Calculated properties

DFT (r2SCAN) gives Mo_Li in rhombohedral lithium niobate (#161) a Q_Bader(Mo), q = +5 of 2.90 e, a Q_Bader(Mo), q = +4 of 2.63 e, a Q_Bader(Mo), q = +3 of 2.33 e, a Q_Bader(Mo), q = +2 of 2.01 e, a Q_Bader(Mo), q = +1 of 1.82 e and a Q_Bader(Mo), q = -1 of 1.47 e.
r2SCAN+rVV10 gives Moᵢ in zinc-blende indium antimonide (#216) a Q_Bader(Mo), q = +2 of 0.48 e and a Q_Bader(Mo), q = +1 of 0.41 e.
DFT (r2SCAN) gives interstitial Mo in cubic SrTiO3 (Pm-3m) a Q_Bader(Mo), q = +6 of 2.67 e, a Q_Bader(Mo), q = +5 of 2.42 e, a Q_Bader(Mo), q = +2 of 1.41 e and a Q_Bader(Mo), q = +1 of 1.20 e.
DFT (r2SCAN) predicts that Mo_Al in wurtzite aluminum nitride (remark: this charge state isn't settled) has a Q_Bader(Mo), q = 0 of 1.53 e.
DFT (r2SCAN) gives Mo_Be in wurtzite beryllium oxide (remark: this charge state isn't settled) a Q_Bader(Mo), q = +1 of 1.74 e, a Q_Bader(Mo), q = 0 of 1.24 e and a Q_Bader(Mo), q = -4 of -1.31 e.
DFT (r2SCAN) gives Moᵢ in α-quartz germanium dioxide (#152) a Q_Bader(Mo), q = +6 of 2.90 e, a Q_Bader(Mo), q = +5 of 2.63 e, a Q_Bader(Mo), q = +4 of 2.32 e, a Q_Bader(Mo), q = +3 of 2.59 e, a Q_Bader(Mo), q = +2 of 2.79 e and a Q_Bader(Mo), q = +1 of 1.87 e.
DFT (r2SCAN) predicts that interstitial Mo in hexagonal La2O3 (P-3m1) has a Q_Bader(Mo), q = +6 of 2.85 e, a Q_Bader(Mo), q = +4 of 2.17 e, a Q_Bader(Mo), q = +3 of 1.83 e, a Q_Bader(Mo), q = +2 of 1.47 e, a Q_Bader(Mo), q = +1 of 1.10 e and a Q_Bader(Mo), q = 0 of 0.80 e.
r2SCAN+rVV10 gives Moᵢ in zinc telluride (#216) a Q_Bader(Mo), q = +3 of 0.91 e, a Q_Bader(Mo), q = +1 of 0.53 e and a Q_Bader(Mo), q = 0 of 0.35 e.
r2SCAN+rVV10 predicts that the added Mo atom (originally bonded to 4 Mo) on Mo(110) with an adatom (1.75 nm² cell) has a Bader charge on Mo of -0.08 e and a minimum Mo-surface bond length of 2.39 angstrom.
DFT (r2SCAN) gives Mo on Al's site in zinc-blende AlP (F-43m) (remark: this charge state isn't settled) a Q_Bader(Mo), q = 0 of 1.00 e and a Q_Bader(Mo), q = -1 of 0.80 e.
DFT (r2SCAN) gives Mo_Ce in cubic ceria (remark: this charge state isn't settled) a Q_Bader(Mo), q = +3 of 2.83 e.